SnZr2SiTe2 (space group P-4m2), neutral Te vacancy (V_Te), 24-atom simulation cell, with respect to the elemental phases by N12 => defect formation energy 3.07 eV
BiCrF6 (space group R-3), neutral Bi-on-Cr antisite, 32-atom cell, from the pure elements by r2SCAN+rVV10 => defect formation energy 2.42 eV
Mo3WS2Te6 (space group Pm), neutral Te vacancy (V_Te) (site 1 of 6), 24-atom simulation cell, with respect to the elemental phases by rVV10 => defect formation energy 2.42 eV
SnPt2Sb3 (space group Pm), neutral Pt vacancy (V_Pt) (next to 4 Sb and 2 Sn), 24-atom simulation cell, with respect to the elemental phases by r²SCAN => defect formation energy 3.14 eV